Calculated properties

[DFT-r2SCAN] YNi2P2 (P4/nmm): ΔE_f = -1.06 eV per atom
[r2SCAN+rVV10] C12H20 (P-1): ΔE_f = -0.13 eV per atom
[DFT-r2SCAN] yttrium copper sulfide (Y6Cu2S) (P2_1/c, No. 14): ΔE_f = -0.59 eV per atom
[DFT-r2SCAN] intermetallic TiTaMo (Cm, No. 8): ΔE_f = -0.10 eV per atom
[DFT-r2SCAN] sodium bismuth palladium fluoride (NaBiPd2F8) (I422, No. 97): ΔE_f = -2.07 eV per atom
[DFT-r2SCAN] HfCu6Ga6 (Immm): ΔE_f = -0.23 eV per atom
[DFT-r2SCAN] Ru2LaGeC (Cmcm, No. 63): ΔE_f = -0.52 eV per atom
[DFT-r2SCAN] pyrochlore neodymium iridate: ΔE_f = -2.19 eV per atom